Crystal, Method, Remark, Result
Ta2Si(211) on cubic TaN(100), r2SCAN+rVV10, -, W_sep 3.18 J/m2; d_min (film–substrate) 2.27 Å; contact potential difference Φ(Ta2Si) − Φ(TaN) 1.34 eV
CaO(001)–K(110) interface, r2SCAN+rVV10, this method failed a lab check: a work of adhesion's change between two substrates, W_sep 0.18 J/m2; Wad (capped at 2γ_metal) 0.18 J/m2; contact angle 68 °
BeO(11−20)–Ru(0001) interface, r2SCAN+rVV10, this method failed a lab check: a work of adhesion's change between two substrates, W_sep 0.92 J/m2; Wad (capped at 2γ_metal) 0.92 J/m2; contact angle 136 °
Ti2AlC(0001) on LaBi(100), r2SCAN+rVV10, -, W_sep 2.18 J/m2; d_min (film–substrate) 2.72 Å; contact potential difference Φ(Ti2AlC) − Φ(LaBi) 0.95 eV
ZrN(100) on YPd3(100), r2SCAN+rVV10, -, W_sep 2.78 J/m2; d_min (film–substrate) 2.26 Å; contact potential difference Φ(ZrN) − Φ(YPd3) -2.63 eV
Sm2O2Te(103) on AlSb(110), r2SCAN+rVV10, -, W_sep 0.91 J/m2; d_min (film–substrate) 1.82 Å; interface dipole (ID) -1.63 eV
AcH2(110) on AlSb(110), r2SCAN+rVV10, this method failed a lab check: work of separation, W_sep 1.64 J/m2
Ti(0001) on RbCl(100), r2SCAN+rVV10, this method failed a lab check: work of separation, W_sep 0.51 J/m2
corundum-type Al2O3(11−20)–CuAu(101) interface, r2SCAN+rVV10, this method failed a lab check: a work of adhesion's change between two substrates, W_sep 1.33 J/m2; Wad (capped at 2γ_metal) 1.33 J/m2; contact angle 93 °
P63/mmc Ru(0001) on F-43m GaN(110), r2SCAN+rVV10, this method failed a lab check: work of separation, W_sep 2.43 J/m2
P42/n Hf3Ge(100) on I41/a CaWO4(001), r2SCAN+rVV10, this method failed a lab check: work of separation, W_sep 2.21 J/m2
GaPO4(01−12)–Pb(111) interface, r2SCAN+rVV10, this method failed a lab check: a work of adhesion's change between two substrates, W_sep 0.49 J/m2; Wad (capped at 2γ_metal) 0.49 J/m2; contact angle 86 °
R-3 Pd20Te7(10-11) on P63/mmc Ti2AlC(0001), r2SCAN+rVV10, -, W_sep 4.40 J/m2; d_min (film–substrate) 2.55 Å; contact potential difference Φ(Pd20Te7) − Φ(Ti2AlC) 0.14 eV
Ag2O(110) on AlF3(10-14), r2SCAN+rVV10, -, W_sep 0.25 J/m2; d_min (film–substrate) 2.75 Å; interface dipole (ID) 0.21 eV
rutile-type SiO2(100)–Pt(111) interface, r2SCAN+rVV10, this method failed a lab check: a work of adhesion's change between two substrates, W_sep 0.44 J/m2; Wad (capped at 2γ_metal) 0.44 J/m2; contact angle 142 °
CuZn(110) on Ga-ended Ti2GaC(0001) (211 MAX structure), r2SCAN+rVV10, -, W_sep 2.65 J/m2; Wad (capped at 2γ_metal) 2.65 J/m2; contact angle 50 °; interface spacing 2.07 Å
Ir(100) on AlSb(100), r2SCAN+rVV10, this method failed a lab check: work of separation, W_sep 4.16 J/m2
ScRh3(100) on NdN(100), r2SCAN+rVV10, this method failed a lab check: work of separation, W_sep 2.39 J/m2
Fm-3m La(110) on Pnma PtSi(101), r2SCAN+rVV10, -, W_sep 3.22 J/m2; d_min (film–substrate) 2.96 Å; contact potential difference Φ(La) − Φ(PtSi) -2.21 eV
CrB4(100) on YOF(0001), r2SCAN+rVV10, this method failed a lab check: work of separation, W_sep 0.97 J/m2
Fm-3m LaSe(100) on P63mc GaN(10-10), r2SCAN+rVV10, this method failed a lab check: work of separation, W_sep 1.49 J/m2
BeO(11-20) on hexagonal CdSe(10-10), r2SCAN+rVV10, -, W_sep 0.27 J/m2; d_min (film–substrate) 2.40 Å; interface dipole (ID) -0.39 eV
Sc3InN(100) on YSe(100), r2SCAN+rVV10, -, W_sep 1.14 J/m2; d_min (film–substrate) 2.76 Å; contact potential difference Φ(Sc3InN) − Φ(YSe) 0.69 eV
polar orthorhombic hafnia-type HfO2(210)–Cu(111) interface, r2SCAN+rVV10, this method failed a lab check: a work of adhesion's change between two substrates, W_sep 1.12 J/m2; Wad (capped at 2γ_metal) 1.12 J/m2; contact angle 113 °